Calculated properties

According to r²SCAN on r²SCAN+rVV10 geometries, a (001) slab in vacuum with 3 cation layers cleaved from bulk α-PbO2-type GeO2 (space group Pbcn) (indices based on a 4.3 × 5.3 × 4.8 Å unit cell, bare surfaces) (remark: not checked against measurements) has an energy of the parent bulk crystal relative to bulk rutile (P42/mnm) of 108.8 meV per cation.
According to r²SCAN on r²SCAN+rVV10 geometries, a substrate-free brookite-type TiO2 film ((001) orientation, 2 cation layers) (indices based on a 9.2 × 5.4 × 5.1 Å unit cell, bare surfaces) (remark: not checked against measurements; these methods wrongly put other TiO2 phases below rutile) has an energy of the parent bulk crystal relative to bulk rutile (P42/mnm) of -28.7 meV per cation.